We ran HSE06 hybrid DFT on P on Si's site with added H near the interface of nitrided SiO2 on the polar faces of 4H-SiC (0.7 Å into the 4H-SiC from interface 1 (4H-SiC Si face (0001), SiO₂ nitrided)) (remark: one site in one model; its depth differs with its charge; this method missed its lab check) and found that its isotropic P3̄1 hyperfine coupling of the atom with the largest spin density, charge state +1 is 1346.8 MHz.